Calculated properties

InGaZnO4 (amorphous, low density, 4.75 g/cm³), Zn atom (bonded to 4 O at 1.90 to 2.01 Å), no defects, quench #8 by r2SCAN with semicore states (remark: such values missed their lab check; a learned potential made the glass) → ⁶⁷Zn quadrupolar coupling constant C_Q -12.2 MHz